Relaxed structures from a DFT study of interstitial C near the interface of HfO2/SiO2 on Si(001) (model 2)

They can include metastable forms and reference structures, such as a clean host or a free molecule. Learned potentials proposed many of the starting structures, and made any amorphous part.

A periodic cell (CH4Hf33O130Si122), relaxed in r2SCAN:
290
Lattice="10.8885 0 0 0 10.8885 0 -0.2638 -0.329 39.0348" pbc="T T T"
O 7.92 7.983 0.199
O 2.619 2.579 0.349
O 2.713 8.065 0.252
Si 7.29 1.621 0.637
Si 1.62 6.895 0.597
Si 8.984 9.181 0.556
Si 1.528 1.424 0.72
Si 8.918 3.435 0.715
Si 6.809 6.878 0.684
Si 3.817 9.191 0.725
Si 3.703 3.709 0.798
Si 10.74 8.024 1.729
Si 5.416 2.522 1.86
Si 10.726 2.532 1.948
Si 7.989 5.234 1.915
Si 2.631 10.726 2.019
Si 8.051 10.761 2.041
Si 2.581 5.312 2.069
Si 5.331 8.033 2.077
Si 9.428 6.636 3.197
Si 4.046 1.199 3.307
Si 1.165 3.939 3.336
Si 6.653 3.915 3.326
Si 1.185 9.339 3.254
Si 9.479 1.149 3.385
Si 3.987 6.629 3.4
Si 6.662 9.431 3.397
Si 2.622 2.572 4.63
Si 8.078 8.001 4.626
Si 8.059 2.551 4.66
Si 5.327 5.251 4.73
Si 10.726 5.311 4.677
Si 2.568 8.008 4.657
Si 10.806 10.676 4.719
Si 5.309 10.752 4.758
Si 1.29 1.189 6.016
Si 9.393 3.924 6.037
Si 1.231 6.645 6.031
Si 6.714 6.642 6.018
Si 3.926 9.358 6.049
Si 6.705 1.219 6.061
Si 3.95 3.908 6.065
Si 9.414 9.336 6.053
Si 5.345 2.569 7.419
Si 10.793 2.552 7.359
Si 2.591 5.291 7.401
Si 8.046 5.285 7.402
Si 5.322 7.988 7.374
Si 10.778 7.987 7.413
Si 2.602 10.726 7.42
Si 8.05 10.72 7.399
Si 9.427 1.203 8.738
Si 1.242 3.915 8.747
Si 6.685 9.339 8.742
Si 3.988 1.189 8.751
Si 6.7 3.941 8.787
Si 3.963 6.644 8.77
Si 9.412 6.629 8.762
Si 1.239 9.355 8.776
Si 2.634 2.566 10.082
Si 8.109 2.591 10.123
Si 5.325 5.292 10.141
Si 10.755 5.259 10.113
Si 8.05 7.986 10.115
Si 5.335 10.703 10.095
Si 10.731 10.694 10.109
Si 2.612 8.013 10.15
Si 1.241 1.188 11.368
Si 6.737 1.176 11.393
Si 3.987 3.901 11.486
Si 1.204 6.625 11.462
Si 6.707 6.642 11.504
Si 9.374 9.338 11.513
Si 3.996 9.38 11.511
Si 9.447 3.945 11.564
Si -0.003 2.522 12.811
Si 5.418 2.501 12.767
Si 2.578 5.275 12.794
Si 8.012 10.744 12.843
Si 2.564 10.778 12.77
Si 8.025 5.296 12.935
Si 10.719 7.948 12.867
Si 5.4 8.04 12.874
Si 9.47 1.185 14.12
Si 3.946 1.256 14.102
Si 3.984 6.63 14.097
Si 1.239 9.365 14.104
Si 1.347 3.852 14.237
Si 6.7 3.814 14.25
Si 6.647 9.484 14.33
Si 9.326 6.692 14.37
Si 4.935 4.905 15.329
Si 3.369 3.122 15.44
Si 10.516 4.927 15.39
Si 2.791 8.174 15.372
Si 10.63 10.544 15.448
Si 8.354 2.656 15.547
Si 4.859 10.545 15.55
Si 8.264 8.463 15.704
O 9.398 3.858 15.917
O 3.853 9.3 15.918
O 9.51 9.476 16.03
H 0.39 0.296 16.627
O 2.076 7.459 16.648
O 0.428 5.325 16.733
H 5.235 5.257 16.747
O 8.035 1.878 16.947
O 5.047 0.405 16.998
O 3.786 2.719 17.009
O 7.551 8.31 17.192
Si 1.18 6.465 17.531
Si 4.64 1.688 17.919
O 0.014 7.346 18.216
Si 7.596 1.448 18.449
O 2.134 5.622 18.543
O 7.551 10.698 18.52
O 6.077 2.064 18.617
Si 7.575 9.087 18.623
O 3.89 7.434 19.084
O 3.581 1.487 19.16
O 8.895 8.603 19.439
O 4.184 9.962 19.415
O 6.333 8.51 19.527
O 8.647 2.011 19.555
Si 10.345 7.893 19.615
Si 3.077 6.177 19.714
Si 4.758 8.536 19.887
Si 3.644 0.326 20.252
O 4.191 5.16 20.255
O 0.578 8.77 20.311
O 10.468 3.788 20.577
O 9.967 6.588 20.572
Si 9.652 2.378 20.81
O 6.8 5.775 20.781
O 2.029 6.557 20.922
O 2.237 -0.134 20.965
O 10.743 1.137 21.002
Si 5.426 5.1 21.297
O 4.252 8.361 21.439
O 4.593 0.69 21.494
O 5.579 3.549 21.686
Hf 8.27 6.692 21.71
Hf 1.968 8.501 21.729
Hf 0.258 5.228 21.826
O 6.999 10.473 21.762
Si 1.025 0.534 21.933
O 8.785 2.422 22.192
O 9.113 8.651 22.262
Si 5.688 0.214 22.541
O 6.823 7.941 22.633
Si 7.698 9.339 22.699
O 0.685 10.008 22.706
O 9.209 5.425 22.816
O 5.086 5.748 22.807
O 1.678 1.574 22.939
O 0.582 7.341 22.978
O 0.016 3.703 23.074
O 2.062 5.008 23.127
O 6.081 1.481 23.488
O 2.919 8.188 23.541
Hf 5.424 3.53 23.625
Hf 4.926 7.726 23.63
O 5.36 9.965 23.68
Hf 9.137 3.309 23.928
Hf 10.402 8.838 24.035
Hf 1.64 3.186 24.136
O 8.073 9.986 24.139
O 3.705 2.798 24.329
O 7.223 3.976 24.277
Hf 1.982 6.544 24.472
O 8.978 7.683 24.955
O -0.1 2.397 25.219
O 3.832 6.542 25.19
Hf 6.696 0.387 25.257
O 8.293 1.844 25.278
O 0.671 5.202 25.347
O 6.161 7.515 25.272
O 0.073 10.231 25.428
O 0.683 7.809 25.622
O 5.245 4.376 25.857
O 9.118 4.461 25.923
Hf 9.995 6.313 26.117
O 5.853 1.959 26.165
O 2.072 3.335 26.158
Hf 9.836 0.822 26.306
Hf 3.952 2.751 26.432
Hf 7.197 3.596 26.403
Hf 7.557 8.552 26.401
O 5.722 10.039 26.46
O 8.24 10.482 26.579
Hf 5.199 6.296 26.76
Hf 0.253 3.692 27.038
Hf 1.224 9.398 27.146
O 3.128 8.806 27.236
O 3.387 0.985 27.295
O 6.869 5.226 27.538
O 9.009 7.545 27.458
O 9.772 2.307 27.703
O 6.337 7.766 27.814
O 0.123 0.044 27.893
O -0.149 5.53 27.864
Hf 4.52 10.138 28.159
O 7.275 2.789 28.31
O 3.912 3.522 28.333
O 3.871 6.222 28.263
O 1.156 2.718 28.547
O 0.79 7.996 28.479
O 6.507 10.13 29.079
Hf 2.949 1.912 29.204
Hf 9.971 7.105 29.285
Hf 2.761 7.74 29.295
O 2.392 10.028 29.252
O 4.643 0.837 29.483
Hf 10.573 1.365 29.464
Hf 7.2 4.483 29.524
Hf 6.647 1.267 29.592
O 8.666 0.775 29.678
O 4.524 8.606 29.653
O 8.907 5.429 29.752
Hf 6.476 8.124 29.838
Hf 4.17 4.808 30.019
O 5.98 6.04 29.997
O 8.624 8.442 30.023
O 5.677 3.203 30.27
O 1.569 1.252 30.52
O 2.751 6.058 30.543
O 2.929 3.307 30.828
O 10.566 10.471 30.813
O 10.535 2.844 31.048
O -0.138 6.433 31.006
O 1.831 8.23 31.107
Hf 1.696 10.197 31.23
Hf 8.591 10.299 31.249
O 7.879 3.782 31.372
O 7.018 1.093 31.532
Hf 9.721 4.715 31.584
O 6.898 9.102 31.656
Hf 1.415 2.743 32.044
O 4.98 4.764 32.148
O 3.406 10.315 32.206
Hf 6.163 2.881 32.32
Hf 1.561 6.539 32.272
O 0.811 4.595 32.506
O 5.402 7.436 32.652
O 1.152 0.76 32.926
O 4.665 1.639 32.864
Si 6.305 8.698 33.122
Si 4.755 6.022 33.183
O 8.901 10.35 33.225
Si 4.336 0.124 33.319
O 8.998 5.415 33.272
O 3.188 6.249 33.377
O 0.589 7.619 33.607
O 5.543 9.994 33.697
O 6.574 3.338 34.187
O 7.513 8.383 34.163
O 1.508 2.664 34.397
Si 1.525 0.967 34.489
O 5.588 5.766 34.529
Si 8.599 9.55 34.606
Si 9.215 5.199 34.849
C 3.275 0.322 34.878
O 10.139 3.857 35.016
Si 0.052 7.669 35.114
Si 6.39 4.548 35.223
O 9.963 8.951 35.256
O 10.021 6.406 35.528
O 0.483 0.487 35.617
Si 0.743 3.613 35.553
O 7.856 5.03 35.694
O 1.604 4.933 35.761
O 7.917 10.419 35.812
O 3.585 0.091 36.036
O 1.343 7.565 36.125
O 5.485 4.233 36.523
Si 1.928 6.182 36.76
O 0.662 2.714 36.895
O 3.546 6.175 36.933
Si 0.107 1.191 37.038
O 9.401 1.163 37.212
Si 8.278 -0.009 37.317
Si 4.672 5.172 37.556
O 7.017 0.641 38.127
O 1.133 5.881 38.157
O 8.938 9.652 38.174
O 0.784 0.476 38.311
H 9.027 3.531 38.376
O 5.742 6.046 38.393
O 3.9 4.111 38.473
H 4.187 9.45 38.554

A periodic cell (CH4Hf33O130Si122), relaxed in r2SCAN:
290
Lattice="10.8885 0 0 0 10.8885 0 -0.2638 -0.329 39.0348" pbc="T T T"
O 7.967 8.005 0.169
O 2.757 8.062 0.23
O 2.686 2.596 0.347
Si 9.05 9.188 0.524
Si 7.395 1.639 0.589
Si 1.664 6.887 0.559
Si 1.582 1.453 0.718
Si 8.999 3.455 0.693
Si 6.853 6.904 0.655
Si 3.85 9.193 0.71
Si 3.771 3.724 0.797
Si 10.795 8.025 1.706
Si 5.492 2.521 1.825
Si 10.785 2.552 1.949
Si 8.04 5.251 1.879
Si 2.678 10.738 2.006
Si 8.115 10.771 2.006
Si 2.633 5.324 2.054
Si 5.38 8.05 2.06
Si 9.475 6.648 3.176
Si 1.232 9.345 3.236
Si 4.107 1.208 3.283
Si 6.712 3.923 3.296
Si 1.222 3.957 3.332
Si 9.53 1.16 3.369
Si 4.037 6.644 3.384
Si 6.716 9.451 3.372
Si 2.679 2.581 4.613
Si 8.11 2.563 4.644
Si 2.615 8.02 4.644
Si 8.126 8.014 4.605
Si 5.378 5.258 4.705
Si 10.772 5.326 4.664
Si 10.853 10.683 4.704
Si 5.361 10.764 4.742
Si 1.339 1.199 5.999
Si 6.752 1.233 6.048
Si 4 3.919 6.05
Si 9.44 3.936 6.024
Si 1.276 6.66 6.02
Si 6.76 6.652 5.998
Si 9.459 9.347 6.039
Si 3.974 9.371 6.034
Si -0.049 2.561 7.346
Si 5.389 2.58 7.409
Si 2.636 5.301 7.386
Si 8.089 5.296 7.388
Si 5.365 7.996 7.359
Si 10.82 7.998 7.404
Si 2.647 10.736 7.407
Si 8.094 10.73 7.387
Si 4.029 1.201 8.742
Si 9.469 1.214 8.727
Si 1.284 3.926 8.736
Si 6.725 9.35 8.73
Si 6.741 3.954 8.777
Si 9.451 6.64 8.753
Si 4.004 6.655 8.758
Si 1.28 9.369 8.766
Si 2.671 2.575 10.075
Si 8.148 2.601 10.114
Si 5.363 5.303 10.133
Si 10.794 5.268 10.104
Si 2.65 8.023 10.141
Si 8.086 7.997 10.107
Si 5.373 10.711 10.087
Si 10.769 10.705 10.102
Si 1.276 1.2 11.366
Si 6.773 1.187 11.385
Si 4.022 3.912 11.48
Si 1.239 6.636 11.455
Si 6.739 6.655 11.499
Si 4.03 9.39 11.506
Si 9.408 9.35 11.507
Si 9.482 3.956 11.557
Si 2.596 -0.103 12.766
Si 0.028 2.532 12.81
Si 5.45 2.509 12.761
Si 2.611 5.284 12.79
Si 8.044 10.755 12.84
Si 8.057 5.307 12.928
Si 5.429 8.049 12.875
Si 10.75 7.956 12.862
Si 9.499 1.196 14.122
Si 3.977 1.267 14.1
Si 4.01 6.637 14.101
Si 1.268 9.372 14.102
Si 6.731 3.826 14.243
Si 1.376 3.866 14.235
Si 6.673 9.498 14.328
Si 9.352 6.704 14.367
Si 4.964 4.909 15.328
Si 3.392 3.131 15.438
Si 10.544 4.941 15.39
Si 2.813 8.18 15.377
Si 10.657 10.551 15.447
Si 8.38 2.671 15.548
Si 4.881 10.555 15.553
Si 8.286 8.478 15.706
O 9.428 3.869 15.918
O 3.879 9.306 15.915
O 9.536 9.486 16.032
H 0.421 0.3 16.625
H 5.268 5.258 16.746
O 0.449 5.35 16.734
O 2.096 7.479 16.662
O 5.051 0.409 17.008
O 8.044 1.903 16.951
O 3.788 2.721 17.012
O 7.563 8.332 17.192
Si 1.192 6.489 17.543
Si 4.642 1.693 17.925
O 0.023 7.368 18.228
Si 7.599 1.468 18.451
O 7.561 10.719 18.52
O 6.078 2.078 18.618
O 2.133 5.646 18.566
Si 7.578 9.107 18.625
O 3.902 7.439 19.122
O 3.585 1.494 19.17
O 8.896 8.619 19.442
O 4.167 9.967 19.446
O 6.334 8.537 19.531
O 8.639 2.038 19.563
Si 10.345 7.909 19.627
Si 3.069 6.194 19.746
Si 4.764 8.549 19.919
Si 3.629 0.339 20.27
O 4.165 5.162 20.293
O 0.573 8.788 20.33
O 10.458 3.806 20.604
O 9.959 6.602 20.58
Si 9.636 2.398 20.826
O 6.772 5.814 20.792
O 2.019 6.585 20.949
O 2.217 -0.108 20.983
O 10.717 1.149 21.014
Si 5.415 5.118 21.318
O 4.57 0.7 21.521
O 4.271 8.377 21.476
O 5.585 3.57 21.71
Hf 8.256 6.723 21.717
O 6.98 10.483 21.743
Hf 1.947 8.522 21.762
Si 1 0.556 21.948
Hf 0.235 5.254 21.852
O 8.762 2.442 22.205
O 9.116 8.657 22.248
Si 5.692 0.237 22.544
O 6.834 7.979 22.679
Si 7.72 9.379 22.689
O 0.668 10.034 22.733
O 9.18 5.462 22.838
O 5.081 5.766 22.83
O 1.637 1.607 22.951
O 0.566 7.378 23.005
O -0.028 3.737 23.106
O 2.026 5.039 23.147
O 6.085 1.505 23.487
Hf 5.406 3.529 23.648
Hf 4.924 7.721 23.65
O 2.924 8.208 23.568
O 5.402 10.004 23.72
Hf 9.097 3.316 23.95
Hf 10.366 8.883 24.073
O 8.167 10.092 24.075
Hf 1.602 3.215 24.151
O 3.663 2.817 24.32
O 7.195 3.987 24.322
Hf 1.957 6.576 24.501
O 8.94 7.738 24.998
Hf 6.675 0.351 25.248
O -0.159 2.401 25.236
O 3.825 6.527 25.192
O 8.243 1.845 25.306
O 6.152 7.49 25.318
O 0.645 5.222 25.364
O 0.083 10.269 25.473
O 0.648 7.836 25.638
O 5.213 4.316 25.9
O 9.103 4.458 25.958
Hf 9.955 6.338 26.11
O 5.804 1.898 26.162
O 2.01 3.312 26.172
Hf 9.784 0.821 26.322
Hf 3.886 2.66 26.42
Hf 7.162 3.521 26.442
Hf 7.468 8.527 26.514
O 5.711 9.985 26.472
O 8.205 10.451 26.577
Hf 5.18 6.236 26.764
Hf 0.184 3.699 27.035
O 3.25 0.87 27.16
Hf 1.216 9.488 27.192
O 3.079 8.728 27.29
O 6.875 5.195 27.532
O 8.948 7.509 27.498
O 9.669 2.303 27.736
O -0.145 5.566 27.863
O 6.243 7.735 27.908
O -0.003 0.055 27.95
O 3.794 6.092 28.203
Hf 4.501 10.072 28.158
O 3.787 3.377 28.306
O 7.196 2.724 28.364
O 0.741 8.061 28.495
O 1.036 2.715 28.564
Hf 2.762 1.727 29.127
Hf 2.699 7.583 29.206
O 6.416 10.077 29.168
O 2.382 10.276 29.168
O 4.594 0.873 29.324
Hf 9.942 7.042 29.271
Hf 10.44 1.39 29.515
Hf 7.149 4.478 29.508
Hf 6.511 1.245 29.739
O 8.922 5.331 29.739
O 4.386 8.539 29.655
Hf 4.051 4.653 29.948
O 5.872 5.968 29.941
O 8.548 0.776 30.015
Hf 6.319 8.065 29.99
O 8.495 8.272 30.105
O 5.619 3.238 30.241
O 2.612 5.932 30.445
O 1.381 1.235 30.518
O 10.602 10.261 30.714
O 2.898 3.135 30.802
O -0.201 6.479 31.028
O 1.863 8.218 31.012
O 10.43 2.832 31.119
Hf 8.713 10.06 31.233
Hf 1.748 10.192 31.187
O 7.782 3.854 31.44
Hf 9.703 4.735 31.615
O 6.473 1.226 31.701
O 6.804 9.28 31.713
O 3.622 10.257 31.935
Hf 1.361 2.704 32.086
O 4.826 4.751 32.092
Hf 1.553 6.561 32.223
Hf 6.115 3.055 32.333
O 5.721 7.252 32.354
O 0.82 4.624 32.451
O 1.278 0.673 32.857
Si 4.784 6.059 33.052
Si 6.375 8.563 33.106
O 3.288 6.559 33.218
O 8.951 10.341 33.188
O 8.991 5.475 33.282
O 4.16 2.352 33.373
Si 4.015 10.32 33.494
O 0.569 7.591 33.571
C 3.762 1.28 33.84
O 5.26 9.389 33.919
O 7.639 8.336 34.089
O 6.587 3.371 34.214
O 1.409 2.641 34.259
Si 1.934 0.726 34.388
O 5.579 5.809 34.426
O 2.685 10.069 34.4
Si 8.673 9.542 34.574
Si 9.225 5.268 34.862
O 10.124 3.921 35.029
Si 0.103 7.703 35.097
Si 6.391 4.625 35.193
O 10.059 9.026 35.234
Si 0.762 3.589 35.439
O 10.016 6.487 35.536
O 0.964 0.462 35.663
O 1.623 4.931 35.678
O 7.838 5.14 35.676
O 7.919 10.354 35.775
O 1.384 7.558 36.098
O 5.484 4.303 36.48
Si 1.938 6.155 36.708
O 0.726 2.739 36.823
Si 0.305 1.178 36.944
O 3.551 6.18 36.913
O 9.586 1.052 36.965
Si 8.408 -0.023 37.238
Si 4.69 5.212 37.546
O 7.189 0.698 38.062
O 1.163 5.868 38.124
O 9.028 9.652 38.143
O 0.852 0.516 38.312
H 9.126 3.499 38.342
O 5.765 6.096 38.368
O 3.967 4.129 38.474
H 4.22 9.454 38.536

A periodic cell (CH4Hf33O130Si122), relaxed in r2SCAN:
290
Lattice="10.8885 0 0 0 10.8885 0 -0.2638 -0.329 39.0348" pbc="T T T"
O 7.906 7.946 0.196
O 2.711 8.056 0.229
O 2.626 2.529 0.348
Si 1.616 6.881 0.546
Si 7.283 1.591 0.635
Si 8.973 9.141 0.554
Si 1.531 1.384 0.745
Si 8.913 3.408 0.705
Si 6.791 6.844 0.68
Si 3.811 9.173 0.73
Si 3.7 3.678 0.778
Si 10.741 7.995 1.714
Si 5.414 2.502 1.856
Si 10.722 2.511 1.943
Si 7.983 5.205 1.91
Si 2.574 5.294 2.031
Si 2.636 10.697 2.044
Si 8.051 10.733 2.036
Si 5.326 8.01 2.074
Si 9.426 6.613 3.187
Si 4.052 1.182 3.314
Si 1.166 3.925 3.32
Si 6.651 3.892 3.324
Si 1.178 9.308 3.254
Si 9.478 1.127 3.381
Si 3.976 6.603 3.385
Si 6.66 9.41 3.394
Si 2.622 2.561 4.624
Si 8.081 7.982 4.619
Si 8.06 2.531 4.658
Si 5.322 5.234 4.721
Si 10.729 5.294 4.669
Si 2.567 7.984 4.654
Si 10.806 10.657 4.716
Si 5.315 10.734 4.761
Si 1.291 1.174 6.01
Si 9.396 3.908 6.031
Si 1.231 6.627 6.031
Si 6.713 6.625 6.01
Si 3.927 9.339 6.045
Si 6.71 1.202 6.064
Si 3.95 3.894 6.063
Si 9.414 9.319 6.051
Si 10.798 2.539 7.357
Si 5.349 2.557 7.417
Si 2.595 5.278 7.401
Si 8.049 5.272 7.395
Si 5.326 7.975 7.371
Si 10.781 7.974 7.411
Si 2.606 10.713 7.414
Si 8.056 10.706 7.401
Si 3.992 1.178 8.748
Si 9.433 1.192 8.739
Si 1.246 3.904 8.747
Si 6.689 9.328 8.742
Si 6.705 3.931 8.785
Si 3.968 6.634 8.769
Si 9.414 6.618 8.759
Si 1.243 9.346 8.774
Si 2.642 2.558 10.082
Si 8.116 2.584 10.123
Si 5.334 5.286 10.141
Si 10.761 5.252 10.111
Si 2.619 8.006 10.15
Si 8.057 7.978 10.114
Si 5.343 10.696 10.094
Si 10.74 10.688 10.11
Si 1.25 1.184 11.372
Si 6.744 1.171 11.393
Si 3.996 3.895 11.486
Si 1.211 6.619 11.461
Si 6.716 6.636 11.505
Si 9.382 9.334 11.513
Si 4.004 9.375 11.511
Si 9.454 3.941 11.565
Si 0.008 2.523 12.814
Si 5.429 2.499 12.769
Si 2.589 5.272 12.794
Si 8.023 10.744 12.844
Si 2.576 10.777 12.771
Si 8.037 5.295 12.939
Si 10.729 7.946 12.868
Si 5.412 8.04 12.875
Si 9.48 1.187 14.122
Si 3.957 1.257 14.106
Si 3.996 6.629 14.095
Si 1.252 9.364 14.103
Si 1.359 3.854 14.242
Si 6.712 3.813 14.254
Si 6.657 9.486 14.332
Si 9.336 6.695 14.375
Si 4.946 4.905 15.33
Si 3.381 3.123 15.444
Si 10.533 4.936 15.397
Si 2.807 8.177 15.37
Si 10.646 10.547 15.447
Si 8.37 2.662 15.554
Si 4.873 10.552 15.558
Si 8.275 8.473 15.71
O 9.414 3.865 15.917
O 3.867 9.304 15.917
O 9.525 9.482 16.029
H 0.41 0.3 16.622
O 2.098 7.461 16.645
O 0.443 5.336 16.741
H 5.247 5.261 16.747
O 5.06 0.41 17.007
O 8.06 1.895 16.96
O 3.798 2.719 17.012
O 7.562 8.336 17.199
Si 1.193 6.483 17.535
Si 4.657 1.696 17.928
O 0.029 7.379 18.203
Si 7.619 1.474 18.465
O 7.575 10.725 18.534
O 6.095 2.082 18.618
O 2.143 5.651 18.558
Si 7.593 9.113 18.632
O 3.906 7.46 19.109
O 3.606 1.505 19.176
O 8.918 8.629 19.438
O 4.209 9.985 19.439
O 6.355 8.533 19.537
O 8.662 2.051 19.573
Si 10.37 7.921 19.61
Si 3.087 6.204 19.731
Si 4.782 8.558 19.912
Si 3.663 0.348 20.274
O 4.19 5.178 20.274
O 0.608 8.792 20.304
O 10.511 3.817 20.606
O 9.988 6.61 20.555
Si 9.679 2.414 20.826
O 6.792 5.818 20.768
O 2.042 6.58 20.942
O 2.253 -0.106 20.982
O -0.132 1.159 21
Si 5.433 5.136 21.308
O 4.605 0.711 21.523
O 4.288 8.386 21.465
O 5.595 3.583 21.691
Hf 8.279 6.726 21.684
O 7.013 10.489 21.743
Hf 0.282 5.287 21.838
Hf 1.974 8.527 21.754
Si 1.031 0.557 21.94
O 8.83 2.468 22.215
O 9.136 8.65 22.248
Si 5.729 0.249 22.547
O 6.857 7.977 22.668
Si 7.739 9.377 22.69
O 0.689 10.031 22.709
O 9.21 5.47 22.797
O 5.11 5.782 22.821
O 1.67 1.609 22.945
O 0.594 7.368 22.975
O 0.043 3.801 23.129
O 2.089 5.048 23.171
O 6.135 1.522 23.476
Hf 5.45 3.552 23.628
O 2.952 8.235 23.555
Hf 4.96 7.758 23.659
O 5.436 10.016 23.718
Hf 9.163 3.383 23.945
Hf 10.377 8.888 24.056
O 8.197 10.078 24.078
Hf 1.667 3.206 24.152
O 3.73 2.823 24.334
O 7.24 4.035 24.273
Hf 1.998 6.59 24.486
O 8.99 7.756 25.101
O -0.087 2.454 25.224
O 3.866 6.584 25.19
Hf 6.751 0.413 25.252
O 8.314 1.907 25.294
O 6.183 7.581 25.335
O 0.113 10.312 25.397
O 0.753 5.307 25.505
O 0.695 7.902 25.556
O 5.262 4.413 25.888
O 9.166 4.56 25.916
O 5.881 1.991 26.136
O 2.089 3.319 26.174
Hf 9.865 0.869 26.299
Hf 10.071 6.422 26.288
Hf 3.98 2.762 26.439
Hf 7.23 3.661 26.381
Hf 7.587 8.576 26.537
O 5.781 10.099 26.506
O 8.281 10.507 26.562
Hf 5.198 6.343 26.767
Hf 0.262 3.731 27.063
Hf 1.261 9.456 27.082
O 3.181 8.864 27.195
O 3.404 0.993 27.325
O 6.939 5.328 27.499
O 9.78 2.339 27.707
O 9.045 7.62 27.652
O 0.127 0.057 27.886
O 6.286 7.824 27.892
O 10.64 5.467 28
O 3.808 6.234 28.235
O 0.797 7.904 28.202
Hf 4.557 10.147 28.165
O 7.289 2.878 28.275
O 3.93 3.547 28.323
O 1.151 2.716 28.574
O 6.551 10.168 29.14
Hf 2.939 1.962 29.214
Hf 2.712 7.765 29.221
O 2.306 9.897 29.259
O 4.623 0.846 29.524
Hf 10.555 1.393 29.473
Hf 7.258 4.62 29.457
Hf 10.121 7.218 29.49
Hf 6.625 1.367 29.556
O 8.614 0.887 29.681
O 4.49 8.639 29.662
Hf 6.436 8.147 29.927
Hf 4.182 4.845 30.012
O 8.802 5.71 29.989
O 5.956 6.076 29.959
O 5.715 3.314 30.215
O 8.611 8.467 30.251
O 1.628 1.141 30.534
O 0.167 5.898 30.742
O 2.986 6.313 30.668
O 1.126 8.092 30.741
O 10.423 10.515 30.744
O 2.893 3.386 30.777
O 10.592 2.725 31.103
O 7.975 3.706 31.227
Hf 1.436 10.053 31.157
Hf 8.449 10.371 31.237
O 6.927 1.169 31.517
Hf 9.815 4.562 31.57
O 6.679 9.291 31.712
Hf 1.553 2.586 32.142
O 5.045 4.804 32.112
Hf 6.339 3.035 32.246
Hf 1.576 6.398 32.214
O 2.898 9.48 32.407
O 0.915 4.47 32.64
O 5.408 7.403 32.575
C 3.603 1.34 32.715
O 4.63 2.036 32.737
O 0.915 0.567 32.944
Si 6.137 8.734 33.143
Si 4.754 6.016 33.166
O 8.839 10.371 33.201
O 9.039 5.229 33.259
O 3.187 6.195 33.4
Si 3.688 10.443 33.415
O 0.497 7.492 33.46
O 5.109 9.79 33.832
O 6.581 3.333 34.168
O 7.369 8.476 34.163
Si 1.381 0.728 34.477
O 1.521 2.425 34.471
O 5.624 5.777 34.502
Si 8.56 9.545 34.567
O 2.785 -0.049 34.737
Si 9.25 5.057 34.842
Si 0.022 7.566 34.99
O 10.158 3.714 35.063
O 9.909 8.835 35.132
Si 6.396 4.545 35.209
O 10.045 6.293 35.475
Si 0.775 3.462 35.571
O 0.398 0.353 35.687
O 7.88 4.962 35.686
O 1.632 4.791 35.762
O 7.959 10.424 35.81
O 1.345 7.467 35.967
O 5.48 4.224 36.496
Si 1.914 6.113 36.681
O 0.69 2.608 36.942
O 3.529 6.137 36.897
Si 0.092 1.108 37.094
Si 8.272 -0.041 37.334
O 9.391 1.136 37.306
Si 4.652 5.143 37.535
O 6.991 0.593 38.129
O 1.116 5.895 38.095
O 8.921 9.597 38.163
O 0.792 0.387 38.354
H 9.019 3.518 38.37
O 3.888 4.061 38.437
O 5.709 6.017 38.394
H 4.184 9.451 38.567
